Formula  Case  Theory  Remark  Mean electronic dielectric constant
P42/nmc tetragonal HfO₂ containing 6.25% silicon on the metal sites  Hf₃₀Si₂O₆₄ SQS supercell, one configuration, matched to the polar phase's (001) plane at -1% biaxial strain, own lowest-energy orientation  DFT (PBEsol)  not checked against measurements; the tetragonal cell is distorted, and is tetragonal only on average  5.02
monoclinic (P21/c) Hf₀.₅Zr₀.₅O₂ where Al and Ce occupy 12.5% and 6.25% of the cation sites and compensating vacancies occupy 3.12% of the O sites  fully relaxed Hf₁₃Zr₁₃Al₄Ce₂O₆₂ supercell, one special quasi-random structure  r2SCAN+rVV10  not checked against measurements  4.67